r²SCAN predicts that Au1 In1 Se2 (space group R3m) has a density of states within about 0.2 eV of the Fermi level of 0.189 states/eV per atom and a mean Fermi velocity of 3.337 10⁵ m/s. LDA gives YIn2SbTe6 (space group Pm) a computed smallest direct gap of 0.467 eV. HSE06 gives Hf1 In1 Pd6 (space group P4/mmm) a lowest optical phonon at the zone centre (negative if imaginary) of 92.04 cm⁻¹. r2SCAN+rVV10 predicts that Ca1 Ge1 La2 O1 (space group P4/mmm) has a computed band gap of 0.00 eV. MACE-MPA-0 (machine-learned potential) predicts that calcium peroxide (CaO2) (space group Immm) has a volume of 13.1 Å³ per atom. HISS predicts that Ga1 Ti3 Zn2 (space group P4/mmm) ((001) biaxial strain, ε = -1.5%) has a density of states within about 0.2 eV of the Fermi level of 0.618 states/eV per atom, an energy relative to the unstrained cell of 4.687 meV/atom and a mean in-plane stress, positive in tension of -3.071 GPa. PBEsol gives KLaTi2O6 (space group P4/mmm) a shear modulus (Hill average) of 107.2 GPa, a Young's modulus (Hill average) of 271.0 GPa, an elastic constant C11 of 336.5 GPa, an elastic constant C12 of 98.17 GPa and an elastic constant C13 of 125.0 GPa. r²SCAN predicts that Ga1 O1 P1 S3 (space group P1) (uniaxially strained by +2.4% along [001], zero transverse strain) has a lowest optical phonon at the zone centre (negative if imaginary) of 90.44 cm⁻¹, a mean electronic relative permittivity of 4.347 and a long-wavelength refractive index (mean over directions) of 2.085. mBJ gives calcium scandate (CaSc2O4) (space group Fd-3m) a mean electron effective mass of 1.13 electron masses. HSE06 predicts that Al1 Cd1 Sb1 Se1 (space group R3m) ((0001) biaxial strain, ε = -3%) has a volume of 27.8 Å³ per atom. MACE-MPA-0+D3(BJ) (machine-learned potential) predicts that Cd3 Hg1 O6 Zn2 (space group P1) has a volume of 15.1 Å³ per atom. B1WC predicts that ordered In0.25Ga0.75P0.75As0.25 (space group Amm2) has a computed smallest direct gap of 1.786 eV. HSE06 predicts that C2 N1 Nb1 Ti2 (space group Amm2) (remark: without LO-TO splitting) has a highest zone-center phonon frequency of 628 cm⁻¹. PBEsol predicts that Li1 Lu1 Se1 Te1 (space group P3m1) has a long-wavelength refractive index (mean over directions) of 2.612 and a birefringence (extraordinary less ordinary index) of -0.496. MS1 gives Ba1 Cl3 Cs1 (space group P4/mbm) a computed smallest direct gap of 5.738 eV. PBEsol predicts that Al1 Au4 Cu1 (space group Cmmm) has a volume of 15.6 Å³ per atom. PBEsol predicts that Ba2 Cl1 O3 Sc1 (space group P4/nmm) has a formation energy of -3.10 eV per atom. SevenNet-0 (machine-learned potential) gives As2 In4 N1 P1 (space group R3m) a bulk modulus of 55 GPa. PBEsol predicts that GaSbO4 (space group F-43m) has a static dielectric constant of 6.8. PBEsol gives Hf1 N3 Ru1 Zr1 (space group P3m1) a formation energy of -1.18 eV per atom. HSE06 predicts that C4 Ta1 V3 (space group Pm-3m) has a formation energy of -0.54 eV per atom. r²SCAN predicts that ScIn2N3 (space group P-3m1) (-2.25% biaxial strain in the (0001) plane) has an energy relative to the unstrained cell of 18.60 meV/atom and a mean in-plane stress, positive in tension of -10.82 GPa. TASK predicts that CdSnS2 (space group P63mc) has a computed band gap of 1.74 eV. PBEsol+U predicts that F6 Sn1 Sr1 (space group R-3m) has a volume of 13.8 Å³ per atom. PBEsol gives ordered BaZr0.5Hf0.5O3 (space group Fm-3m) a lowest optical phonon at the zone centre (negative if imaginary) of -56.15 cm⁻¹. HSE12 predicts that Ca1 Pd2 Zn2 (space group I4/mmm) has a computed band gap of 0.00 eV. r2SCANh gives CsRb2Br3F6 (space group C2/m) a computed band gap of 4.47 eV. LDA predicts that As4 B4 In1 N1 (space group R3m) has a computed smallest direct gap of 0.273 eV. Experiment gives unstrained CuAlSe2 (chalcopyrite, I-42d) a band gap of 2.67 eV (298 K). HSE06 predicts that chalcopyrite copper aluminium diselenide ((100) biaxial strain, ε = -2%) has a computed band gap of 2.35 eV. PBEsol gives InAl3As4 (space group R3m) a lowest optical phonon at the zone centre (negative if imaginary) of 42.24 cm⁻¹, a mean lattice thermal conductivity at 300 K of 20.64 W/(m K), a lattice thermal conductivity across the c axis at 300 K of 25.60 W/(m K) and a mean lattice thermal conductivity at 300 K with a single isotope of each element of 20.66 W/(m K). OFR2 predicts that Cr1 Nb4 (space group I4/m) has a density of states within about 0.2 eV of the Fermi level of 1.251 states/eV per atom. BLYP predicts that stannite copper cadmium tin selenide has a formation energy of -0.39 eV per atom.